Simulation summary

LaZn3Al (space group I4mm), +1.6% uniaxial strain along [110], other dimensions held
functional: WC
density of states within about 0.2 eV of the Fermi level: 0.444 states/eV per atom
energy relative to the unstrained cell: 2.276 meV/atom
uniaxial stress, positive in tension: 2.228 GPa

Cd4SnSiO8 (space group P2/m)
functional: PBEsol
remark: doubtful
hole mass (harmonic mean over directions): 4.883 m_e

PbGeBr4 (space group C2/m)
functional: LDA
volume: 29.7 Å³/atom

ScW5 (space group C2/m)
functional: HSE06
density of states within about 0.2 eV of the Fermi level: 0.557 states/eV per atom

MnFe4Pt3Pd4 (space group Pmmm)
functional: PBEsol
remark: not the ground state; doubtful: it relaxed to a cell whose proportions differ from the given one's by over 8%
volume: 13.7 Å³/atom

FeCo9Pt2 (space group P3m1)
functional: PBEsol+DMFT
largest lasting moment of a d shell in the paramagnet: 2.034 μB
largest instantaneous moment of a d shell: 2.509 μB

Ca2Cu6P5 (space group I4/mmm), -1.6% biaxial strain in the (001) plane
functional: r2SCAN
density of states within about 0.4 eV of the Fermi level: 0.189 states/eV per atom
energy relative to the unstrained cell: 4.723 meV/atom
mean in-plane stress, positive in tension: -2.945 GPa

Ge4RuP4 (space group P1)
functional: HSE06
longest distance from P to its first shell of neighbours: 2.393 Å

SrPbO3 (space group R-3c)
functional: LDA+U+SOC
mean electron effective mass: 0.50 m_e

WRuCoSi3 (space group Pmm2)
functional: vdW-DF-cx
remark: doubtful: it includes the strain energy of another functional's geometry
formation energy: -0.26 eV/atom

TiNb2Cu (space group P4mm)
functional: PET-OMat-S (machine-learned potential)
shear modulus (Hill average): 41.50 GPa
Young's modulus (Hill average): 113.2 GPa
elastic constant C11: 199.2 GPa
elastic constant C12: 134.2 GPa
elastic constant C13: 99.03 GPa
elastic constant C33: 191.1 GPa

1T-VSe2
functional: r2SCAN+D3(BJ)
net magnetic moment: 0.36 μB/atom

Ti2NbTe4 (space group C2/m), +0.75% biaxial strain in the (001) plane
functional: PBEsol
density of states within about 0.2 eV of the Fermi level: 0.834 states/eV per atom
spin polarisation near the Fermi level: 5.01 %
largest spin moment on one atom: 0.309 μB
energy relative to the unstrained cell: 0.737 meV/atom
mean in-plane stress, positive in tension: 1.048 GPa

defect chalcopyrite HgGa2Te4 (space group I-4)
functional: PBEsol
volume: 31.3 Å³/atom

C16H10HgN4S4 (space group C2)
functional: LDA
remark: doubtful: it includes the strain energy of another functional's geometry
formation energy: -0.02 eV/atom

Fe2AsTe (space group P63/mmc)
functional: r2SCAN
remark: doubtful: it relaxed to a cell whose proportions differ from the given one's by over 8%
volume: 18.4 Å³/atom